DFT results

crystal	space group	case	method	remark	isotropic component of the ¹⁷⁷Hf hyperfine tensor [MHz]	axial part (A∥ − A_iso)/2 of the ¹⁷⁷Hf hyperfine tensor [MHz]
monoclinic HfO2	P21/c	Mo on Hf's site, charge -3, spin 1/2, about C1 symmetry, nucleus: Hf with 7 O at 1.99 to 2.29 Å, 3.89 Å from the atom with the most spin	HSE06	hardly checked against measurements for such a metal; this charge is never the stable one; the isotropic part lacks core polarization	6.37	0.28